H-covered Si(100)-p(2×1) with all dimers doubly occupied (one H per dimer Si), Cl atom (bonded to Mo; Cl-Mo 2.25 Å; one of 2 alike) of intact adsorbed MoOCl4, coverage 0.85 per nm² | r2SCAN+rVV10 (remark: partly dissociated, with a bond stretched by over 18%; at best metastable, as a reacted form is lower; a bond of the surface opens) | height relative to the topmost heavy atom of the surface before adsorption: 5.1 Å